{"formula": "vanadium digermanide (VGe2)", "sg": "I4/mmm", "xc": "DFT (r2SCAN)", "unscreened Drude plasma energy [eV]": 4.72, "minimum unscreened plasma energy over polarizations [eV]": 3.93, "lowest plasmon energy [eV]": 19.45, "fraction of incident sunlight absorbed by an opaque specimen [%]": 45, "visible light transmittance of a 10 nm film [%]": 15, "spectral width of the indefinite-permittivity range [eV]": 0.00}